Simulation summary

| Formula | Symmetry | System | Functional | Remark | Result |
|---|---|---|---|---|---|
| gaseous GaH3(py)⁻ | - | doublet, anion of: trihydrido(pyridine)gallium | ωB97X-D3(BJ) | - | distance between the central Ga atom and a coordinating H atom 1.608 angstrom; Ga–N separation 1.983 angstrom; smallest angle between two Ga–H bonds at the same Ga atom 112 deg; maximum bond angle θ(H-Ga-H) 115 deg; θ_min(H–Ga–N) 105 deg; largest hydrogen–gallium–nitrogen bond angle 107 deg |
| HZO | Pc, monoclinic | Pt_{i} migration, an ordered alloy, path: the lowest for long-range travel along one line, charge 0 | hybrid DFT (HSE06) | a rival form or path lies close; not checked against measurements | migration volume (positive if pressure raises the barrier) 0.0 Å³; ∂Em/∂ε_biax in the (001) plane, tensile strain positive -98 meV/%; strain sensitivity of the diffusion (migration) barrier, ∂Em/∂ε, uniaxial stress along [100], tension positive -77 meV/% |
| amorphous Al2O3 film surface with an areal OH density of 7.2/nm² | - | reaction O-H* + PH2(tBu) → O-PH(tBu)* + H2 (PH2(tBu) = (tert-butyl)phosphine), surface cell area 1.11 nm² | optB88-vdW//r²SCAN+rVV10 | not checked against measurements; one patch of a glass that a learned potential made; the slab has a lower form | final-state energy with products adsorbed, relative to reactants at infinite separation -0.71 eV; energy of the separated products relative to the separated reactants -0.63 eV; desorption energy of the gaseous by-product 0.08 eV |
| substitutional N at the O site in a-InGaZnO with In:Ga:Zn = 3:1:1 | - | site: O, original coordination: 2 Zn (1.91, 1.94 Å) + 1 In (2.10 Å), Fermi level: CBM, reference states: ½N2 and ½O2 | DD-PBE0 | a learned potential made the glass; not checked against measurements, and a related check on crystals missed; one site in one model; may include the glass's own relaxation; includes a lasting rearrangement of the glass | formation energy at charge +1 5.78 eV |
| H-capped silicon (100)-(2×1) surface, one H on each atom of the dimers | - | reaction Si-H* + SiHCl3 → Si-SiHCl2* + HCl, surface cell area 1.18 nm² | r²SCAN+rVV10 | - | dTS(H–Cl) of the bond formed in the reaction 1.89 angstrom; Si-Si separation at the saddle point (bond formed in the reaction) 2.71 angstrom; dTS(Si–H) of the bond cleaved in the reaction 1.74 angstrom; dTS(Si–Cl) of the bond cleaved in the reaction 2.82 angstrom; lower bound on the imaginary frequency of the transition state 532 1/cm |
| t-Hf0.5Zr0.5O2:Bi (P42/nmc) with 18.8% Bi on the cation sublattice and 4.69% charge-compensating V_O on the O sublattice | - | fully relaxed, single Hf13Zr13Bi6O61 SQS | DFT (LDA) | the same calculation in r2SCAN+rVV10 missed its lab check; the tetragonal cell is distorted, and is tetragonal only on average | relative energy (polar Pca2_1 phase = 0) -32.1 meV per formula unit |
| polar orthorhombic (Pca21) ZrO2 | - | (101) film at +1% biaxial strain | DFT (r2SCAN) | not checked against measurements | direction-averaged clamped-strain static permittivity 27.1; out-of-plane static relative permittivity of the film, strain-clamped 25.2; average ion-clamped dielectric constant ε∞ 5.04; clamped static relative permittivity along a (long axis) 22.2; εb at fixed strain (static) 30.2; εc at fixed strain (static, polar axis) 28.7 |
| amorphous indium gallium zinc oxide with an atomic ratio of In:Ga:Zn = 2:3:1 | - | In atom (bonded to 6 O; 3.47 Å from the defect) at an O vacancy holding one H (charge +1; as H on metal; the missing O was bonded to 2 In, 1 Ga and 1 Zn; nearest metals Ga at 1.8 Å, In at 2.1 Å, Zn at 2.5 Å, In at 2.5 Å and In at 3.6 Å) | DFT (r2SCAN) | such values missed their lab check, which had only other elements; a learned potential made the glass | ¹¹⁵In quadrupolar coupling constant C_Q 92 MHz; electric field gradient asymmetry parameter 0.77 |
| InGaZnO4 | P2/m | interstitial O, Ga and Zn ordered in rows, charge +1, spin 1/2, about Cs symmetry, nucleus: O with 1 O at 1.31 Å and 2 In at 2.27 Å, part of the defect, 1.31 Å from the atom with the most spin | r²SCAN on HSE06 geometries | the state is in doubt | ¹⁷O NQCC 15.5 MHz; spin density integrated over the atom's Voronoi cell 0.401 electrons |
| amorphous In-Zn oxide (In:Zn = 1:1) | - | In atom (neighbours O at 2.00, 2.13, 2.25 and 2.32 Å; H at 1.80 and 2.36 Å; nearest metal Zn at 2.96 Å; 1.8 Å from the defect) at an O vacancy holding two H (charge 0; as two H on metals; the missing O was bonded to 4 In; nearest metals In at 2.1 Å, In at 2.2 Å, In at 2.2 Å, In at 2.3 Å and Zn at 3.5 Å) | HSE06 on r²SCAN geometries | such values missed their lab check, which had only other elements; a learned potential made the glass | ¹¹⁵In quadrupolar coupling constant C_Q -413 MHz; electric field gradient asymmetry parameter 0.38 |
| gas-phase reaction ZnH(OEt) → ZnH(OH) + C2H4 | - | - | r²SCAN-D4//PBE0-D3(BJ) | not checked against measurements | ΔH_298K for the reaction 56.4 kJ mol⁻¹ |
| gas-phase reaction W(OiPr)6 + NH3 → W(NH2)(OiPr)5 + iPrOH | - | - | ωB97M(2)//PBE0-D3(BJ) | not checked against measurements; the barrier from the reactants' complex may be much higher | single-step enthalpy barrier at 298 K from separated reactants 118.3 kJ mol⁻¹ |
| wurtzite AlN with Mg on 16.7% of the cation sites and Ta on 8.33% of the cation sites | - | (0001) film at +2% biaxial strain, one quasi-random Al36Mg8Ta4N48 cell, single domain | DFT (PBEsol) | not checked against measurements | 33 component of the piezoelectric stress tensor e 2.51 C/m2; 31 component of the piezoelectric stress tensor e -0.51 C/m2; 15 component of the piezoelectric stress tensor e -0.17 C/m2; thin-film piezoelectric stress constant e31,f (clamped) -1.88 C/m2 |
| the intermediate in the aqueous cleavage of the Zn-O bond of Zn(OH)(H2O)2-OZn(OH)(H2O)2 (a cluster model of an oxide of In, Ga, Zn or Sn, such as IGZO or ITO) by Cl⁻ | - | 3 further explicit waters, etchant at 1 mol/L, a path on which the metal first binds the new group; at this point: with the bond whole and a new group other than water on the metal | B3LYP-D4/C-PCM | - | Zn-O bond distance (bond to the leaving group) 2.029 angstrom; length of the new Zn-Cl bond 2.317 angstrom; ∠(new ligand–central atom–leaving group) 109 deg |
| surface reaction CH2CC* → CHCC* + H* on the Si-terminated IrSi(011) surface (axes b < a < c) | - | - | harmonic transition-state theory on rev-vdW-DF2 | this method missed its lab check on barriers | decadic logarithm of the forward rate coefficient in s⁻¹ at 200 °C 1.5; decadic logarithm of the forward rate coefficient in s⁻¹ at 300 °C 3.5; decadic logarithm of the forward rate coefficient in s⁻¹ at 400 °C 5.0; log10(k_rev/s⁻¹) at 300 °C, per site at unit coverages 6.3 |
| amorphous SiO2 film surface with an areal OH density of 4.1/nm² | - | reaction O-H* + BCl3 → O-BCl2* + HCl, 1.45 nm² slab cell, gas phase at 10 Pa | transition-state theory on optB88-vdW//r²SCAN+rVV10 | r2SCAN+rVV10 missed its lab check on sticking probabilities; one patch of a glass that a learned potential made; the slab has a lower form | Arrhenius parameter Ea for the rate constant from the adsorbed state at 250 °C 0.25 eV; log10[k(250 °C)/s⁻¹] for the adsorbed precursor state reacting 10.6; log kb (base 10, backward reaction, s⁻¹) at 250 °C 8.0; log10 γ (γ = reaction probability per collision) at 250 °C -0.2 |
| trigonal yttrium oxyfluoride | - | Ru interstitial defect (Ru_{i}) | r²SCAN with HSE06 band edges | a lower state may be missing | lowest thermodynamically stable charge state -2 e |
| amorphous Si36O75H6 cell representing SiO2 with one OH per six silicon atoms | - | reaction Si-OH + HF → Si-F + H2O of one molecule with one Si-OH bond, at one 1.6 Å bond picked for a low product, with the attacked Si bonded to 4 O, and the leaving O to 1 H and 1 Si at an angle of 118° to the bond, in the product | r²SCAN+rVV10 | the glass is a bond-switching model | attacked-Si Bader charge 3.28 e; net Bader charge on the reacting molecule's F -0.85 e |
| amorphous indium gallium zinc oxide with an atomic ratio of In:Ga:Zn = 1:3:2 | - | O atom (bonded to 1 Ga and 2 Zn; to 1 Ga and 3 Zn without the defect; 2.23 Å from the defect) at interstitial H (charge +1; as a hydroxyl; nearest metals Zn at 2.4 Å, Zn at 2.5 Å, In at 2.6 Å, Zn at 2.7 Å and Zn at 3.0 Å) | DFT (r2SCAN) | not checked against measurements; a learned potential made the glass; without the cell's charged background, about 0.2 eV higher per unit of positive charge; with the core hole its sign may differ | initial-state O 1s core-level binding energy shift relative to the O average in the defect-free film 0.09 eV; O 1s binding energy shift in the initial-state approximation, relative to the same atom without the defect -0.17 eV |
| gas-phase reaction ZrCp(OiPr)3 → ZrCpH(OiPr)2 + Me2CO | - | - | PBE0-D3(BJ) | not checked against measurements; the saddle lies below the separated products | ΔH^‡(298 K), single step 194.2 kJ mol⁻¹; entropy of activation at 298 K and 1 bar (one step) -17 J/(mol K) |
| gaseous YCl2(NEtMe) | - | - | PBE0-D3(BJ) | - | Y-Cl bond length (central atom to ligand) 2.471 angstrom; Y-N bond length (central atom to ligand) 2.100 angstrom; q_IAO of the central Y 1.27 e; central-atom Y charge from Bader charge analysis 2.12 e |
| reaction SiH2Cl2* → SiH2Cl* + Cl* on Si-terminated C54-TiSi2(111) precovered with 10.3 Cl per nm² | - | supercell area of 1.36 nm² | rev-vdW-DF2 | not checked against measurements; the surface itself rearranges; the layer rearranges into a lower form than its reference; an adsorbed state may be short-lived; the layer has a lower arrangement that the search missed; may include a further rebuilding of the surface | reaction energy with each species adsorbed separately 0.16 eV |
| gaseous Cu(hfac)2(AsH3) | - | hfac: hexafluoroacetylacetonato | PBE0-D3(BJ) | - | permanent dipole moment 1.65 D; highest occupied molecular orbital (HOMO) energy -7.97 eV; theoretical frontier orbital energy gap 4.73 eV; zero-point energy (ZPE) 415.8 kJ mol⁻¹; S° at T = 298 K 828 J/(mol K); harmonic ν̃ of the most intense IR band 1240 1/cm |
| amorphous In-Ga-Zn oxide (In:Ga:Zn = 3:1:2) | - | O atom (bonded to 2 In and 2 Zn; 2.52 Å from the defect) at an O vacancy (charge +2; the missing O was bonded to 3 In and 1 Zn; nearest metals In at 2.4 Å, In at 2.5 Å, In at 2.6 Å, Zn at 2.8 Å and In at 3.5 Å) | LAK on r²SCAN geometries | such values missed their lab check; a learned potential made the glass | ¹⁷O quadrupolar coupling constant C_Q -2.29 MHz |
| clean TiN(100) | - | reaction Mo(PhEt)2 → Mo(PhEt)* + PhEt* (Mo(PhEt)2 = bis(ethylbenzene)molybdenum) at a full inhibitor layer of acetylacetone (enol) (bound by Hacac → C5H7O2* + ½ H2; 3.4 per nm²), less one molecule per cell,, 1.78 nm² slab cell, gas phase at 10 Pa | transition-state theory on rev-vdW-DF2//r²SCAN+rVV10 | not checked against measurements; from a constrained structure, not a true saddle; its electronic state is in doubt; with estimated vibrations | log10[k(250 °C)/s⁻¹] for the adsorbed precursor state reacting -41.2 |
| substitutional S on the Al site at the Al3Sc(111)/Ru(0001) coincidence interface | - | solute replaces Al, solute–interface distance 1.5 Å, concentration 1 atom per 0.87 nm², surface meshes matched 3:13, azimuthal rotation 16.1°, epitaxial strains in Ru of 2.7% and 2.7% | DFT (r2SCAN) | not checked against measurements; an idealized interface, with no sites tried inside the Ru; the two sides sheared, so it depends on the coverage | E_seg relative to a substitutional site in bulk Al3Sc (negative if bound) -1.03 eV |
| freestanding (101)-oriented tetragonal HfO2 (P42/nmc) thin film with a thickness of 5 cation layers | - | Miller indices referred to a 3.6 × 3.6 × 5.2 Å cell, 1 HF adsorbed per 45 Å² surface cell on each side | one-shot HSE06 on r²SCAN+rVV10 orbitals and geometries | not checked against measurements; sensitive to the arrangement of H; the k-mesh can miss a band edge | VBM depth below the mean vacuum level of the two faces 8.42 eV; EA (average of both surfaces) 2.25 eV; theoretical electronic band gap (counting any surface states) 6.17 eV |
| clean molybdenum (110) surface | - | reaction [C3H5O]* + MoCl5 → Cl* + [C3H5O]MoCl4* at a full inhibitor layer of acetone (bound by acetone → C3H5O* + ½ H2; 4.6 per nm²), surface cell area 1.54 nm² | optB88-vdW//r²SCAN+rVV10 | not checked against measurements; the top may be a constrained point on the way into the layer | apparent activation energy relative to the separated reactants -1.37 eV |
| β-silicon nitride | - | Pt interstitial defect (Pt_{i}), total magnetization (μB): 0 for q = +2, 1 for q = +1 | hybrid DFT (HSE06) | the spin is unsure | ΔQ (+2/+1) 1.65 amu^½ Å; max. atomic displacement, +2/+1 0.18 angstrom |
| the aqueous equilibrium [TaO(OH)3(H2O)2] + C3H4O4 ⇌ [Ta(C3H2O4)(OH)3(H2O)] + 2 H2O | - | ligand, in any protonation state: malonate | ωB97M-V/SMD//B3LYP-D4 with 12 explicit outer waters | not checked against measurements, and ωB97M-V/SMD's mean absolute error on binding constants is 1.8 log units | log Keq at 25 °C 5.0; ΔG° of reaction at 25 °C -28.4 kJ mol⁻¹ |
| tetragonal (P42/nmc) HfO2 with Gd on 12.5% of the cation sites and Ta on 12.5% of the cation sites | - | stress-free, one quasi-random Hf24Gd4Ta4O64 cell | r²SCAN+rVV10 | not checked against measurements | shortest edge length of the pseudo-cubic unit cell 5.097 angstrom; intermediate pseudocubic lattice parameter 5.108 angstrom; long-axis lattice parameter of the pseudocubic cell 5.175 angstrom |
| rhodium metal | Fm-3m, cubic | atomic oxygen adsorbed on the (111) surface, stepped (557) without reconstruction, close-packed A step with fourfold microfacet, 13.1 Å terrace width, 8.0 Å of step per O | RPBE on rescaled PBEsol geometries | not checked against measurements | E_terrace − E_step (total energies at the most stable site of each kind, positive if the step is preferred) 0.27 eV; ΔE_step per unit step length (O, terrace → step) -33 meV/Å; base-10 logarithm of the occupation of the most favourable step site relative to the most favourable terrace site (dilute Boltzmann approximation, 25 °C) 4.5; base-10 logarithm of the occupation of the most favourable step site relative to the most favourable terrace site (dilute Boltzmann approximation, 200 °C) 2.8; base-10 logarithm of the occupation of the most favourable step site relative to the most favourable terrace site (dilute Boltzmann approximation, 400 °C) 2.0 |